Computed values

sodium cobalt selenide Na2CoSe2 in No. 72, neutral Se antisite on the Co site, 30-atom supercell by DFT (PBEsol) (remark: not the ground state; doubtful) => average outward breathing displacement of the defect's nearest neighbours 0.405 Å, maximum displacement of a host atom from its unrelaxed position 1.341 Å
bismuth aluminum telluride BiAlTe3 in No. 11, (110) surface, 11.1 Å slab by HISS+SOC (remark: doubtful: it includes the strain energy of another functional's geometry) => surface energy per unit area 0.14 J m⁻²
Mn2CoNi3Au2N in No. 42 by optB88-vdW => computed band gap 0.00 eV
calcium copper zinc germanide Ca2Cu4ZnGe3 in No. 115, neutral Zn antisite on the Ca site, 30-atom supercell, referenced to the pure elements by HSE06 hybrid DFT (remark: doubtful: it includes the strain energy of another functional's geometry) => ΔEf 2.75 eV
Zn5S2SeTe2 in Cm by r2SCAN+rVV10 => conduction-band effective mass 0.14 m_e
ordered CoIn0.125Ga0.125Al0.75 in No. 69 by AM05 => DOS near EF (about ±0.4 eV) 0.568 states/eV per atom
MnHgC4N4S4 in P1, neutral C-on-N antisite, 28-atom cell, from the pure elements by PET-OMat-S+D3(BJ) (machine-learned potential) => ΔEf 2.87 eV
Pu2Ni2Sn intermetallic in No. 127 by DFT (PBEsol) (remark: not the ground state) => net magnetization 2.02 μB/atom
Sr2CaAg6 intermetallic, (10-10)-cut slab, ~7 Å thick ({11-20} of the parent hexagonal lattice), outermost Ag replaced by Cd by GAM (remark: doubtful) => DOS near EF (about ±0.2 eV) 0.713 states/eV per atom
tricobalt tetraselenide (Co3Se4) in No. 141 by SCAN+rVV10 => DOS near EF (about ±0.4 eV) 0.719 states/eV per atom
Hf2SSe3, Sb substituting for Se (site 1 of 3) in a sheet, 1 in 18 by r2SCAN+SOC (remark: doubtful: it includes the strain energy of another functional's geometry) => ΔE_sub 3.01 eV
Mn3Al2B2 in Cmmm, (100) surface, 4.3 Å film by r2SCAN meta-GGA => DOS near EF (about ±0.2 eV) 0.451 states/eV per atom, DOS spin polarization near EF 5.35 %, maximum atom-resolved spin moment 4.119 Bohr magnetons
HfSnS3Te in No. 156, Sb incorporated on the S sublattice (site 2 of 3), 1 in every 12 substituted by r2SCAN+D3(BJ) => cell parameter a 3.750 Å, cell length c 12.71 Å, average distance from the dopant site to its 3 nearest neighbors 2.819 Å, ΔV_atom/V_atom 2.979 %
ordered MgS0.8Se0.2 in No. 139, Ca incorporated on the Mg sublattice (next to 2 S and 4 Se), 1 in every 25 substituted by DSH => computed largest Eg near the Fermi energy 4.106 eV, computed ε(lowest unoccupied) − ε(highest occupied) 4.106 eV
lead tin selenide PbSn4Se5 in No. 12, (100) surface, 6.1 Å slab by r2SCAN meta-GGA (remark: doubtful: the cells may differ in a second way, such as a distortion that only some of them made, so their differences needn't come from the stated change) => E_vac − E_CBM 4.09 eV
niobium tungsten aluminum nitride NbW2AlN4 in No. 6, neutral N vacancy (site 2 of 4), 32-atom supercell by HSE06 hybrid DFT => DOS near EF (about ±0.4 eV) 0.207 states/eV per atom